Calculated properties

Crystal; System; Method; Remark; Result
otherwise H-saturated Si(110); reaction CH3* + H* → CH4(g) (recombinative desorption) at two top atoms that face each other across a trough (Si-CH3 and Si-H), 1.25 nm² cell; HSE06-D3(BJ)//r2SCAN+rVV10 with a CCSD(T) cluster correction; r2SCAN+rVV10 missed its lab check on barriers; activation energy from the start of the reaction path 3.31 eV
amorphous SiO2 surface with 4.1 OH groups per square nanometer; "reaction O-H* + O-GeBr3* → (O)2GeBr2* + HBr (later ligand exchange; following O-H* + GeBr4 → O-GeBr3* + HBr; the grafted Ge is bonded to one O of the surface), 1.45 nm² cell"; HSE06-D3(BJ)//r2SCAN+rVV10; "r2SCAN+rVV10 missed its lab check on barriers; one patch of a glass that a learned potential made"; "activation energy 1.35 eV; backward activation energy from the adsorbed product complex 0.55 eV"
a-Si3N4 with 4.3 NH2/nm² and 4.3 NH/nm²; "etch step (*N)SiF3 + HCl(g) → *NH + SiClF3(g) (HCl breaking the last Si-N back bond; once the site has reacted with 2 HF), at the Si that starts bonded to F at 1.57, F at 1.58, F at 1.59 and N at 1.68 Å, whose 1.68 Å bond breaks, 1.16 nm² cell"; RPBE//r2SCAN+rVV10; "r2SCAN+rVV10 missed its lab check on barriers; a higher saddle may lie on the way; a proton is already shared or passed in the adsorbed state; its edge-sharing tetrahedra may be unusually reactive; one patch of a glass that a learned potential made; one site of one small amorphous model; the reference surface relaxed to a lower form; the surface is metastable, as it has a lower form"; barrier height ΔE‡ above the adsorbed pre-reaction complex 3.22 eV
InN(0001) surface with hydrogen adatoms; "reaction Al(CH3)3(g) + H* → Al(CH3)2* + CH4(g) (exchange with a surface group; the molecule's C atom bonds to the surface group's H atom, and the rest of the molecule stays on the surface) at a surface In atom, H on three top atoms in four, 1.30 nm² cell"; r2SCAN+rVV10; "not checked against measurements; a carrier lies partly on the slab's underside; the barrier may be largely the molecule's release from another site"; "ΔE‡ (from the adsorbed state) 1.14 eV; transition-state energy relative to the separated reactants -0.07 eV"
hydroxylated monoclinic HfO2(-111) with 2.3 terminal and 2.3 bridging OH/nm²; reaction O-H* + Sb(NMe2)3 → O-Sb(NMe2)2* + HNMe2 (first ligand exchange), 1.31 nm² cell; rev-vdW-DF2//r2SCAN+rVV10; "r2SCAN+rVV10 missed its lab check on barriers; the barrier may be largely the molecule's release from another site"; "ΔE‡ (from the adsorbed state) 0.29 eV; transition-state energy relative to the separated reactants -1.19 eV; backward barrier from the adsorbed products 0.48 eV; energetic span δE, max(E_j − E_i) with state j after state i, desorption included 0.29 eV"
mono-I-terminated Ge(100)-(2×1) (one I bonded to each dimer atom); etch step (*Ge)2(*GeI)GeI + H2O(g) + H2O(g) → (*Ge)2(*GeI)Ge(OH) + HI(g) + H2O(g) (H2O replacing I, with a second H2O as the proton's relay), 1.28 nm² cell; HSE06-D3(BJ)//r2SCAN+rVV10 with a CCSD(T) cluster correction; "r2SCAN+rVV10 missed its lab check on barriers; the saddle covers only part of the step"; "barrier height measured from the adsorbed state 1.17 eV; transition-state energy relative to the separated reactants 0.65 eV; backward barrier from an intermediate 0.59 eV; highest overall barrier between any state and a later state, with the desorption step counted 1.37 eV"
amorphous La2Hf2O7; reaction La-O + NH3 → La-NH2 + H-O of one molecule with one La-O bond, at one 2.55 Å bond picked as typical, with the attacked La bonded to 8 O, and the leaving O to 1 Hf and 3 La at angles of 101°, 111° and 115° to the bond; r2SCAN on r2SCAN+rVV10 geometries; "barely checked against measurements; a learned potential made the glass; other bonds change too; probably about 0.2 eV too low, to judge by coupled cluster on molecules; the search is unsure in glasses with a metal; the attacked bond doesn't fully break; a higher saddle may lie on the way"; activation energy relative to the molecule's lowest-energy state next to the bond 0.15 eV
clean (0001)-oriented α-Al2O3 slab; etch step Cl2(g) → Cl (on 1 Al) + Cl (on 1 O), with the surface's O-Al formed (Cl2 breaking its Cl-Cl bond), 1.37 nm² cell; r2SCAN+rVV10; not checked against measurements; "barrier height measured from the adsorbed state 0.40 eV; transition-state energy relative to the separated reactants -0.27 eV; activation barrier in the reverse direction 0.69 eV"